First-principles data

| formula | space group | theory | result | lab value |
|---|---|---|---|---|
| Ag2In4BiSbSe4 | C222 | r²SCAN | density 5.912 g/cm^3; mean distance to the closest neighbouring atom 2.693 Å; unit-cell edge length a 6.302 Å; cell length b 18.69 Å; unit-cell parameter c 6.303 Å; average of the 4 shortest interatomic distances from the Se site 2.669 Å | - |
| InSbSe$_4$ | C2/m | rVV10 | density 5.643 g/cm^3; mean distance to the closest neighbouring atom 2.830 Å; unit-cell edge length a 11.48 Å; cell length b 4.089 Å; unit-cell parameter c 6.932 Å; lattice parameter β (conventional cell) 92.10 ° | - |
| BaAg$_2$GeSe$_4$ | I$\bar{4}$2m | HSE06 | density 5.675 g/cm^3; mean distance to the closest neighbouring atom 2.576 Å; unit-cell edge length a 7.158 Å; unit-cell parameter c 8.470 Å; average of the 4 shortest interatomic distances from the Ge site 2.356 Å | BaAg2GeSe4 (orthorhombic, I222): density = 5.821 g/cm³ (X-ray density) |
| Ag$_2$InGaO$_4$ | P312 | r²SCAN | density 7.215 g/cm^3; mean distance to the closest neighbouring atom 2.052 Å; unit-cell edge length a 5.435 Å; unit-cell parameter c 12.53 Å | - |
| Sc$_4$As$_2$Se$_3$ | C2/m | HSE06 | density 4.510 g/cm^3; mean distance to the closest neighbouring atom 2.629 Å; unit-cell edge length a 12.84 Å; cell length b 3.895 Å; unit-cell parameter c 9.685 Å; lattice parameter β (conventional cell) 120.5 ° | - |
| PdNiSi | P4/nmm | r²SCAN | density 8.510 g/cm^3; mean distance to the closest neighbouring atom 2.319 Å; unit-cell edge length a 3.533 Å; unit-cell parameter c 6.042 Å; average of the 9 shortest interatomic distances from the Si site 2.441 Å | - |
| SnTa2Se4 | C2/m | PBEsol | density 8.448 g/cm^3; mean distance to the closest neighbouring atom 2.664 Å; unit-cell edge length a 15.40 Å; cell length b 3.454 Å; unit-cell parameter c 6.209 Å; lattice parameter β (conventional cell) 108.6 ° | - |
| indium antimonide | Cmcm | r²SCAN | density 6.831 g/cm^3; mean distance to the closest neighbouring atom 2.968 Å; unit-cell edge length a 6.078 Å; cell length b 6.165 Å; unit-cell parameter c 18.42 Å; shortest In–X distance (X any atom) 3.019 Å | InSb (zincblende, F-43m): density = 5780 kg/m³, or 5.78 g/cm³ (298 K) |